Calculated properties

At the r²SCAN level, NiRhAl2 (P4/mmm) shows a width of the hyperbolic region of 0.00 eV and an average imaginary part of the interband relative permittivity (800–2500 nm) of 28.

According to r²SCAN, Ti8PdCu3 (P4/mmm) has a Ti–Cu nearest-neighbor distance of 2.68 Å and a Ti–Pd nearest-neighbor distance of 2.78 Å.